DFT results

Within r2SCAN+rVV10, Ga3AsS3 (Pmn21, No. 31) is found to have a κL along the highest-κ direction at 300 K (r2SCAN, BTE) of 18.27 W/m-K. Within r2SCAN+rVV10, TiOS (I4/m, No. 87) (temperature: 300) is found to have a κL along the highest-κ direction at 300 K (r2SCAN, BTE) of 5.07 W/m-K, a mean κ_lat at 300 K with no phonon–isotope scattering (r2SCAN phonon BTE) of 3.46 W/m-K, a four-phonon contribution to the total scattering rate of heat-carrying phonons at 300 K (BTE, r2SCAN) of 11.0 %, a Λ at κ_cum/κL = 0.5 (r2SCAN phonon BTE, 300 K) of 20.4 nm, a phononic thermal conductivity κph parallel to the crystallographic a axis at 300 K from the BTE at the r2SCAN level of 2.64 W/m-K and a lattice thermal conductivity along the b axis at 300 K (BTE, r2SCAN) of 2.64 W/m-K.